Computed values

Ba2V2Te2O11 [P21/m] was studied in rev-vdW-DF2, where its lattice constant a equals 7.486 Å, its lattice constant b equals 7.682 Å, its lattice constant c equals 9.581 Å and its cell angle β equals 93.61 degrees.